crystal, symmetry, case, functional, remark, result
zinc-blende Si0.5Ge0.5, F-43m, "Cu replacing Si, atomically ordered alloy, net magnetization 1 μB/cell (q = 0), 0 μB/cell (q = -1)", HISS, "the spin is unsure; a lower electronic state was found; other motions may carry the capture; the carrier changes its orbital on the way; such barriers missed their lab check, and real ones can be far lower", "Eb (Marcus), electron capture, q = 0 0.77 eV"
hexagonal lanthanum oxide, -, "C replacing O, total spin moment of 0 μB in the +6 charge state and 1 μB in the +5 charge state, with a metastable structure in the +6 charge state", hybrid DFT (HSE06), "one charge is never the lowest (negative U); an unsure charge correction; other motions may carry the capture; such barriers missed their lab check, and real ones can be far lower", "Eb (Marcus), electron capture, q = +6 0.03 eV"
InGaZnO4, P2/m, "W on In's site next to Zn on Ga's site, with its cations ordered, on the In site with 6 O neighbours at a mean 2.19 Å, net spin 1 μB at charge +1 and 2 μB at charge 0, in a metastable form at charge +1", DFT (r2SCAN), "one charge would lose its carrier to a band; from an extrapolated curve; such barriers missed their lab check, and real ones can be far lower", "Eb (Marcus), electron capture, q = +1 0.37 eV; activation barrier for capture of a hole at charge 0, Marcus model 0.57 eV"
HfO2, Pca21, "N on O's site, on the O site with 3 Hf neighbours at a mean 2.10 Å, net spin 1 μB at charge +2 and 0 μB at charge +1, in a metastable form at charge +2", DD-r2SCAN, "such barriers missed their lab check, and real ones can be far lower", "Eb (Marcus), electron capture, q = +2 2.09 eV; activation barrier for capture of a hole at charge +1, Marcus model 0.04 eV"